Computed values

We ran r2SCAN meta-GGA on CaPdAl (P4/nmm) and found that its average DOS within approximately ±0.2 eV of the Fermi level is 0.530 states/eV per atom, its Drude plasma energy ħω_p averaged over directions is 5.365 eV, its basal-plane Drude plasma energy ħω_p is 6.233 eV, its Drude plasma frequency for light polarized along c is 2.944 eV, its bulk resistivity × MFP, directional mean is 12.12 10⁻¹⁶ Ω m² and its basal-plane ρλ is 9.174 10⁻¹⁶ Ω m². We ran rVV10 on In3GaSe3S (R3m) (+3% shear strain between [1-100] and [0001]) and found that its frequency of the lowest Γ-point optical mode (negative values denote imaginary frequencies) is 13.67 cm-1.